## hexagonal lanthanum oxide (P-3m1, no. 164), point defect Cl_i
HSE results
remark: a lower state may be missing; r2SCAN misplaces the host's 4f levels; the host's gap may be too narrow; the guest may have taken a host atom's site; this method missed its lab check
(+1/+2) thermodynamic transition level above the valence band edge: 0.50 eV
(+1/+2) thermodynamic transition level below the conduction band edge: 4.77 eV

## single Hf adatom on a freestanding 1T-SnS2 monolayer
HSE results
remark: a charge is only barely stable; such values missed their lab check
(-2/-1) thermodynamic transition level above the valence band edge: 2.36 eV
(-2/-1) thermodynamic transition level below the conduction band edge: 0.16 eV
ε(-1/-2) − E_vac: -5.08 eV

## wurtzite gallium nitride (P6_3mc, no. 186), Li_Ga–F_i, most stable configuration of each charge state
DD-r2SCAN results
remark: the pair may not be bound; not checked against measurements
(-3/-2) thermodynamic transition level above the valence band edge: 2.66 eV
pressure coefficient of the energy separation from the VBM up to the (-2/-3) level: 9 meV/GPa
rate of change with pressure of EC − ET for the (-2/-3) level: 28 meV/GPa

## 4H-silicon carbide (P6_3mc, no. 186), point defect Sr_C, Wyckoff 2a site, 4-fold coordinated by Si, mean neighbour distance 1.89 Å
DD-RSH-CAM results
remark: a charge may not be stable; an unsure finite-size correction
(+4/+5) thermodynamic transition level above the valence band edge: 0.09 eV
(+4/+5) thermodynamic transition level below the conduction band edge: 3.24 eV

## β-silicon nitride, point defect Os_Si, net spin moment: 1 μB for charge -1, 0 μB for charge -2, metastable defect configuration for charge -1
DD-r2SCAN results
remark: one charge is never the lowest (negative U); the spin is unsure
(-2/-1) thermodynamic transition level above the valence band edge: 2.52 eV
(-2/-1) thermodynamic transition level below the conduction band edge: 4.43 eV

## Li interstitial inside the layer of free-standing monolayer 2H-MoTe2
HSE results
remark: the defect holds the carrier little better than the perfect sheet does; such values missed their lab check
(-2/-1) thermodynamic transition level above the valence band edge: 1.84 eV
(-2/-1) thermodynamic transition level below the conduction band edge: -0.27 eV
ε(-1/-2) − E_vac: -3.37 eV

## Pt interstitial inside the layer of free-standing monolayer 2H-WSe2
r2SCAN+rVV10 + SOC results
remark: the same atoms are lower as another defect; such values missed their lab check
(0/+1) thermodynamic transition level above the valence band edge: -0.20 eV
(0/+1) thermodynamic transition level below the conduction band edge: 1.61 eV
ε(+1/0) − E_vac: -5.29 eV
(-1/0) thermodynamic transition level above the valence band edge: 1.32 eV
(-1/0) thermodynamic transition level below the conduction band edge: 0.09 eV
ε(0/-1) − E_vac: -3.77 eV

## CuAu-I Ga0.5Al0.5As, point defect Pb_Al, ordered phase of the alloy
G0W0 from r2SCAN + r2SCAN relaxation energies results
remark: spin-orbit coupling matters here, and is left out; not converged with the cell's size; not checked against measurements
(0/+1) thermodynamic transition level above the valence band edge: 1.50 eV

## YAl3N4 (Cm, no. 8), point defect Si_Y, ordered phase of the alloy
HSE06 + a hydrogenic model with r2SCAN's band mass results
remark: the host's gap may be too narrow; this method missed its lab check
(0/+1) thermodynamic transition level above the valence band edge: 3.70 eV
(0/+1) thermodynamic transition level below the conduction band edge: 0.04 eV

## P on Se's site in free-standing monolayer 1T-PtSe2
rev-vdW-DF2 results
remark: such values missed their lab check
(0/+1) thermodynamic transition level above the valence band edge: 0.04 eV
(0/+1) thermodynamic transition level below the conduction band edge: 1.27 eV
ε(+1/0) − E_vac: -5.83 eV
(-1/0) thermodynamic transition level above the valence band edge: 0.91 eV
(-1/0) thermodynamic transition level below the conduction band edge: 0.39 eV
ε(0/-1) − E_vac: -4.95 eV

## ordered Hf0.5Zr0.5O2 (Cmmm, no. 65), point defect Ti_i
HSE results
remark: a lower state may be missing; less sure for a partly filled d or f shell; a charge may not be stable; the carriers may be the host's own; the host's gap may be too narrow; this method missed its lab check
(-2/-1) thermodynamic transition level above the valence band edge: 5.14 eV
(-2/-1) thermodynamic transition level below the conduction band edge: 0.18 eV

## 2H-MoSe2 (P63/mmc), interstitial Ru
HSE results
remark: a lower state may be missing; less sure for a partly filled d or f shell; a charge may not be stable; this method missed its lab check
(+1/+2) thermodynamic transition level above the valence band edge: 0.46 eV
(+1/+2) thermodynamic transition level below the conduction band edge: 0.95 eV
(0/+1) thermodynamic transition level above the valence band edge: 0.60 eV
(0/+1) thermodynamic transition level below the conduction band edge: 0.82 eV
(-2/-1) thermodynamic transition level above the valence band edge: 1.23 eV
(-2/-1) thermodynamic transition level below the conduction band edge: 0.19 eV